Within DFT-LDA, the (100) surface of Al<sub>3</sub>Ga<sub>2</sub>InP<sub>6</sub> (space group C2) (5.9 Å thick layer) (remark: doubtful: it includes the strain energy of another functional's geometry) is found to have an E<sub>surf</sub> of 1.1 J m-2.
Within SOGGA, the (001) surface of BaWO4 (space group P21/m) (14.6 Å film) (remark: doubtful: the result may owe much to the strain of another method's geometry) is found to have an electron affinity of 3.1 eV.
Al<sub>2</sub>CaZn<sub>4</sub> (space group I4/mmm) was studied in MS-PBEl, where its density of states within about 0.4 eV of the Fermi energy equals 0.382 states/eV per atom.
C<sub>3</sub>N<sub>4</sub>Ti<sub>4</sub>V<sub>3</sub> (space group R3m) was studied in DFT-LDA, where its density of states within about 0.4 eV of the Fermi energy equals 0.501 states/eV per atom.
Iron on the palladium site (site 2 of 2) in Na<sub>2</sub>O<sub>4</sub>Pd<sub>3</sub> (space group Immm) (1 of 12 replaced) was studied in r2SCAN meta-GGA, where its energy of substitution equals -1.2 eV.
Al<sub>2</sub>O<sub>5</sub>SSi<sub>2</sub> (space group Cm) was studied in r2SCAN meta-GGA (remark: doubtful), where its orientationally averaged effective hole mass (harmonic average) equals 2.116 m_e.
Within DFT-LDA, the (100) surface of AsGaIn<sub>2</sub>P<sub>2</sub> (space group I-4m2) (6.1 Å thick layer) (remark: doubtful: it includes the strain energy of another functional's geometry) is found to have an E<sub>surf</sub> of 0.8 J m-2.
The (100) surface of As<sub>4</sub>Ga<sub>5</sub>Sb (space group I-4) (4.5 Å thick layer) was studied in DFT (PBEsol), where its E<sub>surf</sub> equals 1.0 J m-2.
Within optPBE-vdW, CGe<sub>5</sub>Si<sub>2</sub> (space group Cmm2) (remark: doubtful) is found to have a density of states within about 0.4 eV of the Fermi energy of 0.090 states/eV per atom.
A neutral gold monovacancy (site 4 of 4) in Au<sub>3</sub>CuSn<sub>4</sub> (space group P-3m1) (relative to the pure elements, supercell of 48 atoms) was studied in r2SCAN+SOC (remark: doubtful: it includes the strain energy of another functional's geometry), where its formation enthalpy equals 0.5 eV.
The (11-20) surface of TiMoC (space group R3m) (6.0 Å film) was studied in HSE06 hybrid DFT, where its density of states within about 0.2 eV of the Fermi energy equals 0.538 states/eV per atom.
Within BEEF-vdW, the (110) surface of Ag<sub>2</sub>Au<sub>3</sub> (space group P4/m) (18.0 Å thick layer) (remark: doubtful: it includes the strain energy of another functional's geometry) is found to have an E<sub>surf</sub> of 0.9 J m-2.
Within DFT (PBEsol), nickel on the copper site in BaCuSn (space group P-6m2) (1 of 8 replaced) is found to have a unit cell dimension a of 4.443 Å, a lattice parameter c of 5.047 Å, a mean dopant-site bond length (CN = 3) of 2.505 Å and a ΔV<sub>atom</sub>/V<sub>atom</sub> of -0.606 %.
Within vdW-DF3-opt2, the (100) surface of AgCu (space group P4/nmm) (8.5 Å thick layer) is found to have a density of states within about 0.2 eV of the Fermi energy of 0.308 states/eV per atom.
Within r2SCAN+SOC, a neutral titanium monovacancy (next to 2 Ge, 8 Si and 4 Ti) in GeSi<sub>7</sub>Ti<sub>3</sub>V (space group P2) (36 atoms per supercell) is found to have a density of states within about 0.4 eV of the Fermi energy of 0.392 states/eV per atom.
Within DFT-LDA, a neutral interstitial oxygen atom in Pd<sub>2</sub>V<sub>3</sub> (space group I4/mmm) (relative to the pure elements, supercell of 25 atoms) (remark: doubtful: it includes the strain energy of another functional's geometry) is found to have a formation enthalpy of -1.6 eV.
Ba<sub>2</sub>GaSn<sub>6</sub> (space group Fm-3m) was studied in vdW-DF-cx, where its density of states within about 0.4 eV of the Fermi energy equals 0.516 states/eV per atom.
Within r2SCAN+D3(BJ), Cu<sub>2</sub>I<sub>4</sub>Mg (space group I-42m) (remark: doubtful: it includes the strain energy of another functional's geometry) is found to have an E<sub>f</sub> of -0.8 eV atom⁻¹.
Within r2SCAN+rVV10, Co substituting for Cu in CuHfP2 (space group P4/nmm) (1 in 8) is found to have an energy of substitution of -0.5 eV.
A neutral silver monovacancy in AgBaO<sub>2</sub> (space group P4/mmm) (32 atoms per supercell) was studied in WC, where its density of states within about 0.4 eV of the Fermi energy equals 0.618 states/eV per atom.
Within HSE06 hybrid DFT, the (10-10) surface of Al<sub>3</sub>Ge<sub>2</sub>Mg<sub>3</sub>Pt (space group P-62m) (17.5 Å thick layer) (remark: doubtful: it includes the strain energy of another functional's geometry) is found to have an E<sub>surf</sub> of 1.0 J m-2.
Within BEEF-vdW, the (010) surface of ScZn<sub>2</sub>Zr (space group Cmcm) (9.3 Å thick layer) (remark: doubtful: it includes the strain energy of another functional's geometry) is found to have an E<sub>surf</sub> of 1.5 J m-2.
Hf<sub>2</sub>S<sub>8</sub>SnZr (space group C2/m) was studied in r2SCAN+D3(BJ)-ATM+SOC, where its volume equals 23 Å^3/atom.
Within v2-sregTM, the (11-20) surface of Se<sub>2</sub>SnTa (space group P6<sub>3</sub>/mmc) (5.1 Å thick layer) is found to have an electron work function of 4.7 eV.
Cadmium on the palladium site (9-fold site) in Pd<sub>3</sub>Te<sub>2</sub> (space group Cmcm) (doped with 8.33% cadmium) was studied in HSE06 hybrid DFT, where its density of states within about 0.4 eV of the Fermi energy equals 0.349 states/eV per atom.
Within DFT (PBEsol), a neutral S-on-Se antisite (site 3 of 3) in Pb6SSe3Te2 (space group P4mm) (24-atom cell, from the pure elements) is found to have a formation enthalpy of 0.1 eV.
The (110) surface of Pt3Au (space group P4/mmm) (7.9 Å film) was studied in vdW-DF3-opt1 (remark: doubtful: it includes the strain energy of another functional's geometry), where its E<sub>surf</sub> equals 2.0 J m-2.
Within HSE06 hybrid DFT, a (10-10) film of Ni<sub>3</sub>V (thickness ≈ 8 Å, Pd substituted for the outermost Ni) is found to have an electron work function of 5.0 eV.
Within DFT (PBEsol), silicon on the antimony site (4-fold site) in PdSb<sub>2</sub>U (space group P4/nmm) (1 of 16 replaced) is found to have a density of states within about 0.4 eV of the Fermi energy of 1.792 states/eV per atom, a spin polarisation near the Fermi level of -1.30 %, a total spin magnetic moment of the cell of 0.308 Bohr magnetons and a maximum spin magnetic moment on a single atom of 1.924 Bohr magnetons.
A neutral bromine monovacancy in Br<sub>6</sub>Cs<sub>2</sub>MnSr (space group P-3m1) (30 atoms per supercell) was studied in r2SCAN meta-GGA (remark: doubtful: the run may have ended in a false, metastable or unconverged electronic or spin state), where its average nearest-neighbor outward relaxation at the defect site equals 0.223 Å and its maximum host-atom displacement Δr<sub>max</sub> equals 0.361 Å.
Within DFT (PBEsol), the (311) surface of L12 AuCu<sub>3</sub> (space group Pm-3m) (4.5 Å thick layer) is found to have an electron work function of 4.8 eV.
Within TM, the (10-10) surface of Ag<sub>2</sub>AlY<sub>3</sub> (space group P-3m1) (8.7 Å thick layer) is found to have a density of states within about 0.2 eV of the Fermi energy of 0.887 states/eV per atom.